Q: What does DFT (LDA) give for the polar Pca2₁ phase of HfO2 with 18.8 cat.% Ga and compensating vacancies on 4.69% of O sites (stress-free, one quasi-random Hf26Ga6O61 cell, uniform polarization reversal with oxygen crossing the cation planes, through Pbcm) (remark: not checked against measurements)?
A: The barrier height for polarization switching is 155.8 meV per formula unit, the energy of the switched state referenced to the as-built state, dopants staying on the same sites is 8.7 meV per formula unit and the c-axis spontaneous polarization, half the polarization change on switching is 82.7 μC/cm².

Q: What does rev-vdW-DF2 give for CH3F on the (111) surface of molybdenum?
A: The change in zero-point energy upon adsorption is 0.02 eV, the q_Bader(ads) is -0.05 e, the work-function difference between the surface with and without the adsorbate, one adsorbate per 1.2 nm² is -0.51 eV and the highest harmonic wavenumber of the adsorbate is 3071 1/cm.

Q: What does RPBE on r2SCAN+rVV10 geometries give for a shorted FeCAP made of (001)-oriented Pca21 HfO2 and (111)-oriented, zirconium-terminated ZrN electrodes (8 cation planes thick, rock-salt ZrN strained to fit the film, abrupt single-domain model, polarization counted from cubic fluorite) (remark: not checked against measurements; the electrode is strained by up to 6.9%)?
A: The out-of-plane electric field E_film (negative if opposed to the polarization P) is -2.7 MV/cm.

Q: What does ωB97X-D3(BJ) give for gaseous Me-amd⁺ (singlet, rearranged, cation of: the neutral radical of the N,N'-dimethylacetamidinato ligand)?
A: The min. signed Hirshfeld charge on one N atom is -0.03 e and the max. Hirshfeld charge on one N atom is -0.01 e.